Calculated properties

formula  space group  case  functional  result  lab value
TaNb3C4  Cmmm  -  DFT (r2SCAN)  density 9.39 g/cm³; energy above competing phases 13 meV/atom; cohesive energy 7.87 eV/atom; states at Fermi level 0.33 per eV per atom  -
monoclinic MoB₂O₆  C2  -  DFT (r2SCAN)  density 3.14 g/cm³; energy above competing phases 63 meV/atom; cohesive energy 6.17 eV/atom  -
tetragonal Nb₂ReRuAu₂  P4mm  -  DFT (r2SCAN)  density 14.49 g/cm³; energy above competing phases 79 meV/atom; cohesive energy 5.74 eV/atom; states at Fermi level 0.48 per eV per atom  -
VReCo2B2  Pmn21  -  DFT (r2SCAN)  density 10.97 g/cm³; energy above competing phases -3 meV/atom; cohesive energy 6.12 eV/atom; states at Fermi level 0.31 per eV per atom  -
Pd4B  Fdd2  -  DFT (r2SCAN)  density 10.61 g/cm³; energy above competing phases 14 meV/atom; cohesive energy 4.75 eV/atom; states at Fermi level 0.34 per eV per atom  -
rhombohedral Cd(OH)Cl  R3m  -  r2SCAN+rVV10  density 4.62 g/cm³; energy above competing phases -33 meV/atom; cohesive energy 3.28 eV/atom  -
4Hc-TaSe₂  -  -  rev-vdW-DF2  density 8.58 g/cm³; energy above competing phases -56 meV/atom; states at Fermi level 0.87 per eV per atom  TaSe2 (α): density = 8.6 g/cm³
cubic LiCuNiMn₃O₈  P2₁3  -  r2SCAN+U  density 5.03 g/cm³; energy above competing phases 5 meV/atom  -
Mo3Ga2N2  P-6m2  -  DFT (r2SCAN)  density 8.58 g/cm³; energy above competing phases 105 meV/atom; cohesive energy 4.92 eV/atom; states at Fermi level 0.59 per eV per atom  -
Li2Co5O10  C2/m  -  DFT (r2SCAN)  density 4.81 g/cm³; energy above competing phases 45 meV/atom; cohesive energy 4.65 eV/atom  -
rhombohedral Sr₃Mg₂As₂Se₂  R3̄m  -  r2SCAN+rVV10  density 4.19 g/cm³; energy above competing phases 0 meV/atom; cohesive energy 4.04 eV/atom  -
orthorhombic Pr₂SeS₂  Pnma  -  r2SCAN+rVV10  density 5.62 g/cm³; energy above competing phases -9 meV/atom  -
LaScGe  I4/mmm  -  DFT-PBEsol  density 5.72 g/cm³; energy above competing phases 9 meV/atom; states at Fermi level 1.35 per eV per atom  -
hexagonal Ti₃PbC₂  P6₃/mmc  -  DFT (r2SCAN)  density 7.58 g/cm³; energy above competing phases -17 meV/atom; cohesive energy 6.16 eV/atom; states at Fermi level 0.34 per eV per atom  -
rhombohedral NaOCN  R3m  -  DFT (r2SCAN)  density 1.94 g/cm³; cohesive energy 5.12 eV/atom  density = 1.937 g/cm³ (F5_1 type)
monoclinic Rh₁₆Ge₁₅B  Pm  -  DFT (r2SCAN)  density 9.53 g/cm³; energy above competing phases 44 meV/atom; cohesive energy 5.24 eV/atom; states at Fermi level 0.42 per eV per atom  -
hexagonal Ba₂RuGe₃  P6̄2m  -  DFT (r2SCAN)  density 6.34 g/cm³; cohesive energy 4.20 eV/atom; states at Fermi level 0.567 per eV per atom  -
rutile HfO₂  P4₂/mnm  -  r2SCAN+U  density 9.27 g/cm³  HfO2 (phase not stated): density = 10.2 g/cm³
orthorhombic AcNi₂As₂  Imm2  -  DFT (r2SCAN)  density 8.64 g/cm³; cohesive energy 4.57 eV/atom; states at Fermi level 0.467 per eV per atom  -
cubic MgVRuIr  F4̄3m  -  DFT (r2SCAN)  density 11.07 g/cm³; energy above competing phases -8 meV/atom; cohesive energy 5.40 eV/atom; states at Fermi level 0.09 per eV per atom  -
monoclinic CsAl₂Hf₂F₁₅  C2  -  DFT (r2SCAN)  density 4.58 g/cm³; energy above competing phases 49 meV/atom; cohesive energy 5.56 eV/atom  -
trigonal KNb₂CS₂  P3̄m1  -  DFT (r2SCAN)  density 4.89 g/cm³; energy above competing phases 61 meV/atom; cohesive energy 5.65 eV/atom; states at Fermi level 0.21 per eV per atom  -
orthorhombic YbMgSi  Pnma  -  DFT (r2SCAN)  density 5.73 g/cm³; energy above competing phases 13 meV/atom; cohesive energy 3.33 eV/atom; states at Fermi level 0.74 per eV per atom  -
orthorhombic GeSe  Pnnm  -  r2SCAN+D4  density 5.20 g/cm³; energy above competing phases 9 meV/atom  GeSe (Pnma): density = 5.6 g/cm³
trigonal Ti₁₇Ta₃PtAu₁₁C₁₆  P3m1  -  DFT (r2SCAN)  density 10.57 g/cm³; energy above competing phases 19 meV/atom; cohesive energy 6.37 eV/atom; states at Fermi level 0.40 per eV per atom  -
LuAl26B54  R-3m  -  DFT-PBEsol  density 3.50 g/cm³; energy above competing phases 16 meV/atom; states at Fermi level 0.13 per eV per atom  -
monoclinic ZnGa₁₇N₁₈  Cm  -  DFT (r2SCAN)  density 6.08 g/cm³; energy above competing phases 36 meV/atom; cohesive energy 4.36 eV/atom; states at Fermi level 0.13 per eV per atom  -
orthorhombic Cs₃Rb₂C₆  C222₁  -  r2SCAN+rVV10  density 2.34 g/cm³; energy above competing phases 55 meV/atom; cohesive energy 4.57 eV/atom; states at Fermi level 0.50 per eV per atom  -
cubic CdIr₂Se₄  Fd3̄m  -  DFT (r2SCAN)  density 8.75 g/cm³; energy above competing phases 11 meV/atom; cohesive energy 4.11 eV/atom  -
monoclinic IrP₂O₆  C2/c  -  r2SCAN+rVV10  density 5.17 g/cm³; energy above competing phases 101 meV/atom; cohesive energy 5.32 eV/atom  -
monoclinic Cr₂P  P2₁/m  ISPIN = 1  DFT (r2SCAN)  density 6.27 g/cm³; cohesive energy 3.61 eV/atom; states at Fermi level 0.707 per eV per atom  -
Ca4Ta2O9  P-3c1  -  DFT (r2SCAN)  density 5.48 g/cm³; energy above competing phases 16 meV/atom; cohesive energy 6.65 eV/atom  -